Simulation summary

At the BEEF-vdW level, Ti3Te5Se in No. 146 shows a calculated VBM–CBM gap of 0.00 eV.
According to LDA, intermetallic TiVMoRu in No. 216 has a mean atomic volume of 13.8 Å³ per atom.
According to PBEsol+D3(BJ), SiGe2P3 in P-1 has a formation enthalpy of -0.01 eV atom⁻¹.
According to DSH, CaB2SiS6 in No. 1 has a calculated VBM–CBM gap of 4.32 eV.
At the HSE06 level, Ga2BN2P in No. 44 shows a lattice parameter along the a axis of 3.199 angstrom, a b of 9.281 angstrom, a length of lattice vector c of 4.673 angstrom, a volumetric mass density of 5.010 g/cm³, a mean NN distance of 1.784 angstrom and an average distance between P and its 2 nearest neighbours of 1.986 angstrom.
As measured, unstrained In2O3 (Ia-3) has a band gap of 2.6 eV. At the HSE06 level, indium oxide (In2O3) in No. 12 (under uniaxial strain of +3% in the [100] direction) shows a calculated lowest direct band-gap energy E_dir of 2.284 eV, a strain energy per atom of -1.180 meV per atom and a uniaxial stress σ (positive in tension) of -0.614 GPa.
At the PBEsol+DMFT level, VB in I41/amd shows a maximum dynamically screened moment of a d shell in the paramagnetic state of 0.058 Bohr magnetons, a largest instantaneous d-shell moment m_inst of 1.765 Bohr magnetons and a ratio of the quasiparticle effective mass to the band mass of 1.177.
At the PBEsol level, BeMg3S3Se in R3m shows a min. optical phonon freq. at Γ (imag. as negative) of 36.95 cm-1, a mean electronic dielectric constant ε∞ of 4.630, an orientationally averaged refractive index in the long-wavelength limit of 2.152 and a double refraction (ne − no) of -0.020.
At the HSE06 level, AlBN2 in No. 26 (at a pressure of 6 GPa) shows a calculated lowest direct band-gap energy E_dir of 6.212 eV.
According to DD-PBE0, HfZrN2O in I4mm has a calculated VBM–CBM gap of 2.99 eV.
At the rev-vdW-DF2 level, NaLi2O9 in Imm2 (remark: doubtful: it includes the strain energy of another functional's geometry) shows a formation enthalpy of -0.76 eV atom⁻¹.
At the HSE06 level, KInMo2O8 (potassium indium molybdenum oxide) in No. 164 (remark: without LO-TO splitting) shows a highest Γ-point phonon frequency of 1011 cm-1.